formula  symmetry  theory  remark  energy of mixing ΔE_mix (reference states: Sn2Nb2O7 and Sn2Ta2O7, both in space group C2/m) [meV atom⁻¹]
Sn2TaNbO7  Cm, monoclinic  DFT-LDA  doubtful: it includes the strain energy of another functional's geometry  0.954